Calculated properties

Al₃AuCo₂ (P4/mmm) by r2SCAN → log moment slope with log volume 1.39, hydrostatic bulk modulus 163 GPa
Cd₂MgTe₄Zn (I4̄) by HSE06 → computed band gap 2.14 eV